| Crystal | System | Theory | Remark | Segregation energy from a substitutional site in bulk CuAl2 (negative if bound) (most stable site) [eV] |
|---|---|---|---|---|
| Al substituting for Cu at the Σ5 (310)[001] symmetric tilt grain boundary in θ-CuAl₂ | one antisite atom per 0.91 nm² | PBEsol | not checked against measurements | -0.01 |